Calculations on Cs2TlTiOF5 [I4mm] with r²SCAN yield an electric field gradient V_zz at Ti of -7.00 ×10²¹ V/m², a quadrupole asymmetry parameter for titanium of 0.00, a modulus of the titanium nuclear quadrupole coupling e²Qq/h of 41.8 MHz, a highest NQR transition frequency for Ti of 8.96 MHz, an electric field gradient V_zz at O of -1.67 ×10²¹ V/m² and a quadrupole asymmetry parameter for oxygen of 0.00.

Calculations on S4SbZr [C2/m, #12] with r2SCAN+rVV10 yield a zirconium 4d occupation number per atom of 2.6, an antimony 5s occupation number per atom of 1.7, an antimony 5s band centre (filled states only, Fermi level at zero) of -9.40 eV, an antimony 5p occupation number per atom of 2.3, a sulfur 3p occupation number per atom of 4.6 and a sulfur 3p band centre (filled states only, Fermi level at zero) of -2.83 eV.

With HSE, we obtain for CeK2MgS4 [P2/m, #10] a theoretical E_g (direct) of 2.52 eV, a theoretical band gap including spin-orbit coupling of 2.20 eV and a theoretical minimum direct band gap with spin-orbit coupling of 2.40 eV.

With r2SCAN shifted to the HSE06 gap, we obtain for NaSm2IrO6 [P21/c] (remark: 4f levels left out) a theoretical offset of the absorption onset above the band gap of 0.00 eV, a direct absorption onset at α = 10 μm⁻¹ of 1.56 eV, a direct contribution to the absorption coefficient at 589 nm of 8.9 per μm and a theoretical maximum power conversion efficiency of a 0.5 μm thick solar cell from direct absorption of 29.0 %.

Calculations on AcC2Co [Amm2, #38] with r²SCAN yield a distance between nearest carbon atoms of 1.37 angstrom, a shortest Co–C distance of 2.00 angstrom and a shortest Ac–C distance of 2.86 angstrom.

With r2SCAN+rVV10, we obtain for AsSb4Te7 [P-3m1, #164] a plasma frequency of 2.12 eV, a √⟨v_F²⟩ of 3.67 ×10⁵ m/s, a resistivity–mean free path product (ρλ) of 44.9 ×10⁻¹⁶ Ω m², a lowest free-carrier plasma energy of 1.45 eV, a maximum plasma frequency of 2.39 eV and a resistivity scaling figure of merit ρλ for the best axis of 37.8 ×10⁻¹⁶ Ω m².

Calculations on C7H9ClN4O2 [P-1, #2] with r2SCAN+rVV10 yield an energy spacing of the two uppermost valence bands of 0.22 eV.

With r²SCAN, we obtain for CoS8Ti4 [C2/m, #12] an avg. Bader vol. (Co) of 10.5 Å³, an avg. Bader vol. (Ti) of 8.8 Å³ and an avg. Bader vol. (S) of 23.0 Å³.

With r2SCAN+U, we obtain for B5CoLaO10 [P2_1/c, #14] an electric field gradient V_zz at La of -16.2 ×10²¹ V/m², a quadrupole asymmetry parameter for lanthanum of 0.34, a modulus of the lanthanum nuclear quadrupole coupling e²Qq/h of 80.7 MHz, a highest NQR transition frequency for La of 17.1 MHz, an electric field gradient V_zz at Co of 7.31 ×10²¹ V/m² and a quadrupole asymmetry parameter for cobalt of 0.92.

Calculations on enargite AsCu3S4 with r²SCAN yield a single-crystal elastic constant C11 of 129 GPa, a single-crystal elastic constant C12 of 61.3 GPa, a single-crystal elastic constant C13 of 44.6 GPa, a single-crystal elastic constant C22 of 131 GPa, a single-crystal elastic constant C23 of 46.7 GPa and a single-crystal elastic constant C33 of 169 GPa.

Calculations on AuI6Na [P-1, #2] with r2SCAN+rVV10 shifted to the HSE06 gap yield a static index of refraction (electronic only) of 2.82, an ε_inf of 7.96, a 589 nm refractive index of 2.82, a birefringence in the long-wavelength limit of 0.607, a Δn(589 nm) of 1.233 and a direct absorption onset at α = 1 μm⁻¹ of 1.63 eV.

Calculations on AlFeGa2Ir2Zr3 [Cm, #8] with r²SCAN yield a magnetic moment of 0.22 μB/atom.

Calculations on potassium amidozincate [P-1, #2] with r2SCAN shifted to the HSE06 gap yield a static index of refraction (electronic only) of 1.61, an ε_inf of 2.60, a 589 nm refractive index of 1.64, a birefringence in the long-wavelength limit of 0.050, a Δn(589 nm) of 0.068 and a ν_d of 30.

With r²SCAN, we obtain for C2Co3Ta6V3 [Imm2, #44] a theoretical band-gap energy of 0.00 eV.

With r²SCAN, we obtain for Al4AuGa2La [P4/mmm, #123] a B_0 of 91 GPa.

With r²SCAN, we obtain for GeNb5 [Cmmm, #65] a L* of 81, a CIELAB a* (+ red, − green) of 3, a color parameter b* of 5 and a chroma in the CIE L*a*b* colour space of 6.

With r²SCAN, we obtain for MgRh2Te [P4/mmm, #123] a theoretical band-gap energy of 0.00 eV.

With r2SCAN+rVV10, we obtain for Br6LuNaRb2 [Fm-3m, #225] an electric field gradient V_zz at Rb of 0.00 ×10²¹ V/m², an electric field gradient V_zz at Na of 0.00 ×10²¹ V/m², an electric field gradient V_zz at Lu of 0.00 ×10²¹ V/m², an electric field gradient V_zz at Br of 8.75 ×10²¹ V/m², a quadrupole asymmetry parameter for bromine of 0.00 and a modulus of the bromine nuclear quadrupole coupling e²Qq/h of 65.3 MHz.

Calculations on β-cobalt tetraborate with r2SCAN+U yield a B_0 of 234 GPa.

With r2SCAN+rVV10, we obtain for TmScIn2Te4 [P2/m] an interband transition threshold of 1.26 eV, an α_s (opaque sample) of 62 %, a luminous transmittance T_lum for a 10 nm thin film of 33 %, a width of the energy range where the principal components of Re ε differ in sign of 0.00 eV and an average interband ε₂ between 800 and 2500 nm of 0.83.

Calculations on Br6KLiNp [P-31c, #163] with r2SCAN+U yield a ΔH_f of -1.76 eV per atom.

With r²SCAN, we obtain for GdNi4Si [Cmmm, #65] a shortest Ni–Si distance of 2.35 angstrom and a shortest Gd–Ni distance of 2.78 angstrom.

With r²SCAN, we obtain for PbC4N6 [Pnma] a shortest C–N distance of 1.17 angstrom and a shortest Pb–N distance of 2.65 angstrom.

Calculations on V12FeAl3 [Pmmm] with r²SCAN yield an avg. Bader vol. (V) of 12.8 Å³, an avg. Bader vol. (Fe) of 16.3 Å³ and an avg. Bader vol. (Al) of 14.6 Å³.